Calculations on an O atom (bonded to 2 In and 2 Zn at 1.90 to 2.28 Å) (the higher in coupling of 2 such) in melt-quenched amorphous InGaZnO$_{4}$ (quench rate 270 K/ps) (non-defective cell, melt-quench realization 6) with r2SCAN with semicore states (remark: such values missed their lab check; a learned potential made the glass) yield a C_Q(¹⁷O) of 1.32 MHz.

Calculations on an O atom (bonded to 3 In and 1 Zn at 1.98 to 2.44 Å) in In-Ga-Zn oxide (amorphous, 3:1:1 metal atomic ratio) (non-defective cell, melt-quench realization 3) with r2SCAN (remark: such values missed their lab check; a learned potential made the glass) yield a C_Q(¹⁷O) of 1.72 MHz and an asymmetry parameter η of the electric field gradient tensor of 0.46.

Calculations on an O atom (bonded to 3 In; 3.06 Å from the defect) at interstitial H (charge -1; as a hydroxyl; nearest metals In at 2.5 Å, In at 2.8 Å, In at 2.8 Å, In at 3.1 Å and In at 3.4 Å) in amorphous oxide of In and Zn in the atomic ratio 2:1 with HSE06 on r2SCAN geometries (remark: such values missed their lab check; a learned potential made the glass; metals trap two of the electrons, and in HSE06 such forms are almost never as stable as charge +1; includes a lasting rearrangement of the glass) yield a C_Q(¹⁷O) of 3.53 MHz.

With r2SCAN with semicore states, we obtain for an O atom (bonded to 3 Ga at 1.86 to 2.04 Å) in amorphous In-Ga-Zn oxide (In:Ga:Zn = 1:3:2) (defect-free, quenched sample 7) (remark: such values missed their lab check; a learned potential made the glass) a C_Q(¹⁷O) of 6.34 MHz.

Calculations on an O atom (bonded to 3 In and 1 Ga; 2.56 Å from the defect) at an O vacancy holding one H (charge +1; as H on metal; the missing O was bonded to 3 In and 1 Ga; nearest metals Ga at 1.9 Å, In at 2.2 Å, In at 2.4 Å, In at 2.5 Å and Ga at 3.4 Å) in In-Ga-Zn oxide (amorphous, 2:1:2 metal atomic ratio) with r2SCAN (remark: such values missed their lab check; a learned potential made the glass) yield a C_Q(¹⁷O) of -1.97 MHz and an asymmetry parameter η of the electric field gradient tensor of 0.47.

Calculations on an O atom (bonded to 2 Ga and 1 Zn at 1.80 to 1.95 Å) in amorphous In-Ga-Zn oxide (In:Ga:Zn = 1:2:1) (defect-free, quenched sample 3) with HSE06 on r2SCAN geometries (remark: such values missed their lab check; a learned potential made the glass) yield a C_Q(¹⁷O) of 5.37 MHz.

Calculations on an O atom (bonded to 4 In at 2.17 to 2.35 Å) in amorphous oxide of In and Ga in the atomic ratio 3:1 (non-defective cell, melt-quench realization 3) with HSE06 on r2SCAN geometries (remark: such values missed their lab check; a learned potential made the glass) yield a C_Q(¹⁷O) of 2.65 MHz.

With HSE06 on r2SCAN geometries, we obtain for an O atom (bonded to 2 Ga and 1 Zn; 2.88 Å from the defect) at interstitial H (charge -1; as H on metal; nearest metals Zn at 1.6 Å, In at 2.0 Å, In at 3.3 Å, Ga at 3.4 Å and In at 3.6 Å) in In-Ga-Zn oxide (amorphous, 2:2:1 metal atomic ratio) (remark: such values missed their lab check; a learned potential made the glass; usually not the lowest form at this charge; includes a lasting rearrangement of the glass; the sign means little, as η is near 1) a C_Q(¹⁷O) of 5.15 MHz.

With HSE06 on r2SCAN geometries, we obtain for an O atom (bonded to 3 In and 1 Zn; to 4 In without the defect; 3.46 Å from the defect) at an O vacancy (charge 0; the missing O was bonded to 4 In; nearest metals In at 1.8 Å, In at 2.0 Å, In at 2.8 Å, In at 2.8 Å and In at 3.7 Å) in amorphous In-Zn oxide (In:Zn = 5:1) (remark: such values missed their lab check; a learned potential made the glass; the structure isn't a minimum in HSE06; it may ionize in a larger cell; includes a lasting rearrangement of the glass) a C_Q(¹⁷O) of 3.44 MHz.

Calculations on an O atom (bonded to 2 Ga and 1 Zn at 1.83 to 2.04 Å) in amorphous Ga-Zn oxide (Ga:Zn = 5:1) (defect-free, quenched sample 2) with HSE06 on r2SCAN geometries (remark: such values missed their lab check; a learned potential made the glass; the sign means little, as η is near 1) yield a C_Q(¹⁷O) of -4.97 MHz.

With r2SCAN, we obtain for an O atom (bonded to 4 In; to 3 In without the defect; 3.45 Å from the defect) at interstitial H (charge -1; as a hydroxyl; nearest metals In at 2.6 Å, In at 2.7 Å, In at 2.7 Å, In at 2.8 Å and In at 2.9 Å) in amorphous In-Ga-Zn oxide (In:Ga:Zn = 10:1:1) (remark: such values missed their lab check; a learned potential made the glass; it may ionize in a larger cell; metals trap two of the electrons, and in HSE06 such forms are almost never as stable as charge +1) a C_Q(¹⁷O) of -2.34 MHz and an asymmetry parameter η of the electric field gradient tensor of 0.88.

Calculations on an O atom (bonded to 3 Ga; 3.42 Å from the defect) at an O vacancy holding one H (charge -1; as H on metal; the missing O was bonded to 3 Ga; nearest metals Ga at 1.1 Å, Ga at 1.6 Å, Ga at 2.5 Å, Ga at 3.1 Å and Ga at 3.4 Å) in am-Ga$_{2}$O$_{3}$ with r2SCAN (remark: such values missed their lab check; a learned potential made the glass; metals trap two of the electrons, and in HSE06 such forms are almost never as stable as charge +1) yield a C_Q(¹⁷O) of 5.97 MHz and an asymmetry parameter η of the electric field gradient tensor of 0.46.

With r2SCAN with semicore states, we obtain for an O atom (bonded to 1 In, 1 Ga and 1 Zn at 1.84 to 2.09 Å) in amorphous In-Ga-Zn oxide (In:Ga:Zn = 4:2:3) (defect-free, quenched sample 1) (remark: such values missed their lab check; a learned potential made the glass) a C_Q(¹⁷O) of 4.24 MHz.

Calculations on an O atom (bonded to 1 In and 3 Zn; 3.87 Å from the defect) at interstitial H (charge +1; as a hydroxyl; nearest metals Zn at 2.4 Å, Zn at 2.5 Å, Zn at 2.5 Å, Zn at 2.6 Å and Zn at 2.7 Å) in amorphous In-Zn oxide (In:Zn = 1:5) with LAK on r2SCAN geometries (remark: such values missed their lab check; a learned potential made the glass; includes a lasting rearrangement of the glass) yield a C_Q(¹⁷O) of -1.47 MHz.

With LAK on r2SCAN geometries, we obtain for an O atom (bonded to 1 In, 1 Ga and 2 Zn at 1.90 to 2.12 Å) in amorphous In-Ga-Zn oxide (In:Ga:Zn = 5:1:6) (defect-free, quenched sample 2) (remark: such values missed their lab check; a learned potential made the glass) a C_Q(¹⁷O) of -1.12 MHz.

Calculations on an O atom (bonded to 2 In and 1 Zn; to 3 In and 1 Zn without the defect; 1.55 Å from the defect) at interstitial H (charge +1; as a hydroxyl; nearest metals Zn at 2.4 Å, Zn at 2.5 Å, Zn at 2.5 Å, Zn at 2.5 Å and In at 2.6 Å) in amorphous In-Zn oxide (In:Zn = 1:3) with r2SCAN (remark: such values missed their lab check; a learned potential made the glass) yield a C_Q(¹⁷O) of 3.34 MHz and an asymmetry parameter η of the electric field gradient tensor of 0.54.

With HSE06 on r2SCAN geometries, we obtain for an O atom (bonded to 3 In and 1 Zn; to 2 In and 2 Zn without the defect; 2.60 Å from the defect) at interstitial H (charge +1; as a hydroxyl; nearest metals Zn at 2.4 Å, In at 2.6 Å, Zn at 2.6 Å, Ga at 2.7 Å and In at 2.8 Å) in In-Ga-Zn oxide (amorphous, 2:1:1 metal atomic ratio) (remark: such values missed their lab check; a learned potential made the glass; includes a lasting rearrangement of the glass; the sign means little, as η is near 1) a C_Q(¹⁷O) of -2.97 MHz.

Calculations on an O atom (bonded to 4 In; 3.10 Å from the defect) at interstitial H (charge -1; as a hydroxyl; nearest metals In at 2.6 Å, In at 2.7 Å, In at 2.7 Å, In at 2.8 Å and In at 2.9 Å) in am-In$_{2}$O$_{3}$ with LAK on r2SCAN geometries (remark: such values missed their lab check; a learned potential made the glass; it may ionize in a larger cell; metals trap two of the electrons, and in HSE06 such forms are almost never as stable as charge +1) yield a C_Q(¹⁷O) of 3.10 MHz.

With r2SCAN, we obtain for an O atom (bonded to 3 Ga; 2.46 Å from the defect) at an O vacancy (charge +2; the missing O was bonded to 3 Ga; nearest metals Ga at 1.7 Å, Ga at 2.1 Å, Ga at 2.2 Å, Ga at 2.4 Å and Ga at 3.2 Å) in amorphous In-Ga oxide (In:Ga = 1:5) (remark: such values missed their lab check; a learned potential made the glass) a C_Q(¹⁷O) of 3.87 MHz and an asymmetry parameter η of the electric field gradient tensor of 0.78.

With r2SCAN, we obtain for an O atom (bonded to 2 In and 1 Ga at 1.89 to 2.10 Å) in amorphous In-Ga oxide (In:Ga = 1:1) (defect-free, quenched sample 2) (remark: such values missed their lab check; a learned potential made the glass) a C_Q(¹⁷O) of 4.12 MHz and an asymmetry parameter η of the electric field gradient tensor of 0.18.

Calculations on an O atom (bonded to 3 In; to 3 In and 1 Zn without the defect; 3.07 Å from the defect) at an O vacancy (charge +2; the missing O was bonded to 1 In and 3 Zn; nearest metals Zn at 2.0 Å, Zn at 2.2 Å, In at 2.4 Å, Zn at 2.7 Å and Zn at 3.3 Å) in amorphous In-Zn oxide (In:Zn = 1:2) with LAK on r2SCAN geometries (remark: such values missed their lab check; a learned potential made the glass; includes a lasting rearrangement of the glass) yield a C_Q(¹⁷O) of 1.99 MHz.

Calculations on an O atom (bonded to 4 In; 2.45 Å from the defect) at an O vacancy (charge +2; the missing O was bonded to 3 In and 1 Ga; nearest metals In at 2.2 Å, In at 2.3 Å, In at 2.4 Å, Ga at 2.4 Å and In at 3.1 Å) in amorphous In-Ga-Zn oxide (In:Ga:Zn = 4:1:1) with HSE06 on r2SCAN geometries (remark: such values missed their lab check; a learned potential made the glass) yield a C_Q(¹⁷O) of 3.89 MHz.

With HSE06 on r2SCAN geometries, we obtain for an O atom (bonded to 2 In and 2 Zn; 2.97 Å from the defect) at an O vacancy holding two H (charge 0; as two H on metals; the missing O was bonded to 3 In and 1 Zn; nearest metals Zn at 1.9 Å, In at 2.1 Å, In at 2.2 Å, In at 2.7 Å and Zn at 3.2 Å) in amorphous In-Zn oxide (In:Zn = 1:1) (remark: such values missed their lab check; a learned potential made the glass) a C_Q(¹⁷O) of -1.87 MHz.

With HSE06 on r2SCAN geometries, we obtain for an O atom (bonded to 3 In and 1 Ga at 1.94 to 2.24 Å) in In-Ga-Zn oxide (amorphous, 3:2:1 metal atomic ratio) (non-defective cell, melt-quench realization 2) (remark: such values missed their lab check; a learned potential made the glass) a C_Q(¹⁷O) of 2.31 MHz.

With r2SCAN, we obtain for an O atom (bonded to 4 Zn; 3.22 Å from the defect) at interstitial H (charge -1; as H on metal; nearest metals Zn at 1.6 Å, Zn at 1.8 Å, In at 2.9 Å, Zn at 3.0 Å and In at 3.3 Å) in In-Ga-Zn oxide (amorphous, 1:1:4 metal atomic ratio) (remark: such values missed their lab check; a learned potential made the glass; usually not the lowest form at this charge) a C_Q(¹⁷O) of 1.28 MHz and an asymmetry parameter η of the electric field gradient tensor of 0.40.